slab model of the antipolar orthorhombic Pbca Hf0.5Zr0.5O2 (100) surface (free-standing, 6 cation layers), indexed on a 10.0 × 5.2 × 5.1 Å cell, Hf and Zr in alternate planes, with 3 H2O taken up on each face per 27 Å² cell by r2SCAN+rVV10 (remark: not checked against measurements; some molecules are loosely bound and turn easily; sensitive to the arrangement of H; the k-mesh can miss a band edge) -> E_vac − E_CBM(bulk) at the surface with the higher vacuum level 3.39 eV, Eea relative to the bulk conduction-band edge (face with the lower vacuum energy) 2.01 eV
substrate-free brookite-type TiO2 film ((001) orientation, 6 cation layers), indexed on a 9.2 × 5.4 × 5.1 Å cell, bare by one-shot HSE06 on r2SCAN+rVV10 orbitals and geometries (remark: not checked against measurements; one-shot gaps come out too wide in this compound; the k-mesh can miss a band edge) -> electron affinity averaged over both surfaces 3.89 eV, calculated Eg (counting any surface states) 4.34 eV
t-ZrO2 (110) slab in vacuum (P42/nmc, 8 cation layers), indexed on a 3.6 × 3.6 × 5.2 Å cell, in-plane lattice relaxed, with areas as cut, bare by HSE06 on r2SCAN+rVV10 geometries (remark: not checked against measurements; the k-mesh can miss a band edge) -> mean electron affinity χ of the two faces, referenced to the bulk conduction band minimum 3.24 eV
t-HfO2 (001) slab in vacuum (P42/nmc, 6 cation layers), indexed on a 3.6 × 3.6 × 5.2 Å cell, 1×2 cell, bare by one-shot HSE06 on r2SCAN+rVV10 orbitals and geometries (remark: not checked against measurements; it may have no barrier to the lower form; only metastable; the k-mesh can miss a band edge) -> mean electron affinity χ of the two faces, referenced to the bulk conduction band minimum 2.68 eV
free-standing rock-salt (Fm-3m) MgO(210) slab with 16 cation layers, bare by r2SCAN+rVV10 (remark: not checked against measurements; the k-mesh can miss a band edge) -> mean electron affinity χ of the two faces, referenced to the bulk conduction band minimum -0.14 eV
(010)-cut slab of θ-Al2O3 (C2/m) with 5 cationic layers and vacuum on both sides, indexed on a 11.8 × 2.9 × 5.6 Å cell, bare by one-shot HSE06 on r2SCAN+rVV10 orbitals and geometries (remark: not checked against measurements; it may have no barrier to the lower form; only metastable; the k-mesh can miss a band edge) -> E_vac − E_CBM(bulk) at the surface with the higher vacuum level 2.59 eV, Eea relative to the bulk conduction-band edge (face with the lower vacuum energy) 1.66 eV
a free-standing (001) film of 16 cation layers cut from rutile (P42/mnm) GeO2, bare by one-shot HSE06 on r2SCAN+rVV10 orbitals and geometries (remark: not checked against measurements; the k-mesh can miss a band edge) -> mean electron affinity χ of the two faces, referenced to the bulk conduction band minimum 4.34 eV
free-standing SnO2(100) thin film (rutile, P42/mnm, 10 cation layers), bare by r2SCAN+rVV10 (remark: not checked against measurements; the k-mesh can miss a band edge) -> mean electron affinity χ of the two faces, referenced to the bulk conduction band minimum 6.59 eV